Q: What does PBEsol give for Be3Fe2Ta [P6/mmm]?
A: The formation energy per atom is -0.15 eV per atom.

Q: What does r2SCAN give for barium nitride [Ia-3] (NM calculation)?
A: The formation energy per atom is -0.52 eV per atom.
As measured, Ba3N2 (phase not stated) has a formation enthalpy of -364 kJ/mol (298 K).

Q: What does r2SCAN give for NaLi2In3Rh4F24 [R-3]?
A: The formation energy per atom is -2.39 eV per atom.

Q: What does r2SCAN give for ordered TaGa2.5Al0.5 [P21]?
A: The formation energy per atom is -0.25 eV per atom.

Task: estimate the HSE06+D3 result for SnPtGe2As4 [I-42m].
Answer: formation energy per atom 0.01 eV per atom

Task: estimate the r2SCAN result for Al17Gd12Si3O45N3 [P1].
Answer: formation energy per atom -3.35 eV per atom

Task: estimate the HSE06 result for wurtzite zinc sulphide [P63mc].
Answer: formation energy per atom -0.97 eV per atom
Experiment gives ZnS (phase not stated) a formation enthalpy of -49.17 kcal/mol (298 K).

Q: What does r²SCAN+rVV10 give for Al2GaCo [P42/mnm]?
A: The formation energy per atom is -0.30 eV per atom.

Task: estimate the r2SCAN result for NbHf2Ba3KO10 [Amm2].
Answer: formation energy per atom -3.32 eV per atom

Task: estimate the r²SCAN+rVV10 result for BiMgRb [P4/nmm].
Answer: formation energy per atom -0.62 eV per atom

Q: What does r2SCAN give for BeCr4B4 [C2/m]?
A: The formation energy per atom is -0.37 eV per atom.

Q: What does r2SCAN give for InMg2CuTe4 [I-42m]?
A: The formation energy per atom is -0.69 eV per atom.